Computed values

At the r²SCAN with semicore states level, an O atom (bonded to 2 Ga and 1 Zn at 1.82 to 1.93 Å) in amorphous GaZnO_x (Ga/Zn = 2/1) (non-defective cell, melt-quench realization 6) (remark: such values missed their lab check; a learned potential made the glass) shows a quadrupole coupling C_Q of ¹⁷O of 3.64 MHz. According to r²SCAN with semicore states, an O atom (bonded to 3 Ga at 1.87 to 1.94 Å) in amorphous GaZnO_x (Ga/Zn = 5/1) (non-defective cell, melt-quench realization 7) (remark: such values missed their lab check; a learned potential made the glass) has a quadrupole coupling C_Q of ¹⁷O of 4.91 MHz. At the r²SCAN level, an O atom (bonded to 2 Ga and 1 Zn; 2.85 Å from the defect) at interstitial H (charge -1; as H on metal; nearest metals Zn at 1.7 Å, Zn at 1.7 Å, Zn at 3.2 Å, Ga at 3.3 Å and Ga at 3.3 Å) in amorphous GaZnO_x (Ga/Zn = 1/1) (remark: such values missed their lab check; a learned potential made the glass; usually not the lowest form at this charge) shows a quadrupole coupling C_Q of ¹⁷O of 5.75 MHz and a field-gradient asymmetry η of 0.30. According to LAK on r²SCAN geometries, an O atom (bonded to 1 Ga and 2 Zn; 2.99 Å from the defect) at interstitial H (charge -1; as a hydroxyl; nearest metals Ga at 2.3 Å, Zn at 2.6 Å, Zn at 2.7 Å, Ga at 2.7 Å and Ga at 3.4 Å) in amorphous GaZnO_x (Ga/Zn = 1/5) (remark: such values missed their lab check; a learned potential made the glass; metals trap two of the electrons, and in HSE06 such forms are almost never as stable as charge +1) has a quadrupole coupling C_Q of ¹⁷O of 4.62 MHz. According to r²SCAN, an O atom (bonded to 3 Ga; 2.56 Å from the defect) at an O vacancy (charge +2; the missing O was bonded to 2 Ga and 1 Zn; nearest metals Ga at 2.1 Å, Ga at 2.4 Å, Ga at 2.8 Å, Ga at 3.0 Å and Zn at 3.2 Å) in amorphous In-Ga-Zn oxide (In:Ga:Zn = 1:4:1) (remark: such values missed their lab check; a learned potential made the glass) has a quadrupole coupling C_Q of ¹⁷O of 6.32 MHz and a field-gradient asymmetry η of 0.36. According to HSE06 on r²SCAN geometries, an O atom (bonded to 1 In and 2 Ga; 3.04 Å from the defect) (the lower in coupling of 2 such) at an O vacancy holding one H (charge -1; as H on metal; the missing O was bonded to 1 In and 2 Ga; nearest metals Ga at 1.4 Å, Ga at 1.6 Å, In at 2.4 Å, Ga at 2.8 Å and Ga at 3.4 Å) in amorphous InGaO_x (In/Ga = 1/5) (remark: such values missed their lab check; a learned potential made the glass; metals trap two of the electrons, and in HSE06 such forms are almost never as stable as charge +1) has a quadrupole coupling C_Q of ¹⁷O of 4.48 MHz. According to HSE06 on r²SCAN geometries, an O atom (bonded to 2 In and 2 Zn; 3.61 Å from the defect) at interstitial H (charge -1; as a hydroxyl; nearest metals Zn at 2.6 Å, Zn at 2.6 Å, In at 2.6 Å, In at 2.8 Å and In at 2.8 Å) in amorphous InGaZnO_x (In/Ga/Zn molar ratio 2/1/3) (remark: such values missed their lab check; a learned potential made the glass; it may ionize in a larger cell; metals trap two of the electrons, and in HSE06 such forms are almost never as stable as charge +1; includes a lasting rearrangement of the glass) has a quadrupole coupling C_Q of ¹⁷O of -3.03 MHz. According to LAK on r²SCAN geometries, an O atom (bonded to 2 In and 1 Ga at 1.86 to 2.11 Å) in amorphous InGaO_x (In/Ga = 1/1) (non-defective cell, melt-quench realization 6) (remark: such values missed their lab check; a learned potential made the glass) has a quadrupole coupling C_Q of ¹⁷O of 4.13 MHz. At the LAK on r²SCAN geometries level, an O atom (bonded to 2 In and 1 Ga; 2.82 Å from the defect) at an O vacancy (charge +2; the missing O was bonded to 1 In and 2 Ga; nearest metals Ga at 2.2 Å, In at 2.2 Å, Ga at 2.8 Å, Zn at 3.0 Å and In at 3.1 Å) in amorphous InGaZnO_x (In/Ga/Zn molar ratio 2/3/1) (remark: such values missed their lab check; a learned potential made the glass) shows a quadrupole coupling C_Q of ¹⁷O of 5.51 MHz. According to r²SCAN, an O atom (of a hydroxyl; neighbours Zn at 1.94 Å (which has 4 O), Zn at 1.97 Å (4 O), Zn at 2.40 Å (4 O); H at 1.014 Å; 1.01 Å from the defect) at interstitial H (charge +1; as a hydroxyl; nearest metals Zn at 2.3 Å, Zn at 2.4 Å, Zn at 2.5 Å, Zn at 2.6 Å and Zn at 3.1 Å) in amorphous In-Zn oxide (In:Zn = 1:5) (remark: such values missed their lab check; a learned potential made the glass; the sign means little, as η is near 1) has a quadrupole coupling C_Q of ¹⁷O of 3.65 MHz and a field-gradient asymmetry η of 0.85. At the r²SCAN level, an O atom (bonded to 1 In, 1 Ga and 1 Zn; 3.18 Å from the defect) at interstitial H (charge -1; as a hydroxyl; nearest metals Ga at 2.6 Å, In at 2.7 Å, In at 2.8 Å, In at 3.0 Å and In at 3.4 Å) in amorphous In-Ga-Zn oxide (In:Ga:Zn = 3:2:1) (remark: such values missed their lab check; a learned potential made the glass; it may ionize in a larger cell; metals trap two of the electrons, and in HSE06 such forms are almost never as stable as charge +1) shows a quadrupole coupling C_Q of ¹⁷O of 4.80 MHz and a field-gradient asymmetry η of 0.45. At the r²SCAN level, an O atom (bonded to 3 In and 1 Ga; 3.63 Å from the defect) at interstitial H (charge -1; as a hydroxyl; nearest metals In at 2.5 Å, In at 2.6 Å, In at 2.7 Å, In at 2.7 Å and In at 3.0 Å) in amorphous In-Ga-Zn oxide (In:Ga:Zn = 10:1:1) (remark: such values missed their lab check; a learned potential made the glass; it may ionize in a larger cell; metals trap two of the electrons, and in HSE06 such forms are almost never as stable as charge +1; includes a lasting rearrangement of the glass) shows a quadrupole coupling C_Q of ¹⁷O of -2.58 MHz and a field-gradient asymmetry η of 0.62. At the r²SCAN level, an O atom (bonded to 3 In; 2.75 Å from the defect) at an O vacancy holding two H (charge 0; as two H on metals; the missing O was bonded to 2 In and 1 Ga; nearest metals Ga at 1.9 Å, In at 2.0 Å, In at 2.1 Å, In at 3.4 Å and In at 3.8 Å) in amorphous InGaO_x (In/Ga = 2/1) (remark: such values missed their lab check; a learned potential made the glass; the structure isn't a minimum in HSE06; includes a lasting rearrangement of the glass) shows a quadrupole coupling C_Q of ¹⁷O of 3.75 MHz and a field-gradient asymmetry η of 0.83. According to r²SCAN with semicore states, an O atom (bonded to 3 In and 1 Ga at 1.93 to 2.26 Å) in amorphous InGaZnO_x (In/Ga/Zn molar ratio 4/1/1) (non-defective cell, melt-quench realization 5) (remark: such values missed their lab check; a learned potential made the glass) has a quadrupole coupling C_Q of ¹⁷O of -2.34 MHz. According to r²SCAN, an O atom (bonded to 3 Ga; 2.29 Å from the defect) at interstitial H (charge -1; as a hydroxyl; nearest metals Ga at 2.4 Å, Ga at 2.5 Å, Ga at 2.8 Å, Ga at 3.0 Å and Ga at 3.0 Å) in amorphous form of Ga2O3 (remark: such values missed their lab check; a learned potential made the glass; metals trap two of the electrons; includes a lasting rearrangement of the glass) has a quadrupole coupling C_Q of ¹⁷O of 5.89 MHz and a field-gradient asymmetry η of 0.35. At the LAK on r²SCAN geometries level, an O atom (bonded to 1 Ga and 3 Zn at 1.84 to 2.28 Å) in amorphous GaZnO_x (Ga/Zn = 1/2) (non-defective cell, melt-quench realization 3) (remark: such values missed their lab check; a learned potential made the glass) shows a quadrupole coupling C_Q of ¹⁷O of 2.19 MHz.